DFT results

vdW-DF-cx predicts that a Se_Br center (site 1 of 3) in InCsBr3 (P-1) (substitution level 1/18) has a net spin moment of the cell of 1 μB and a largest spin moment on one atom of 0.433 μB.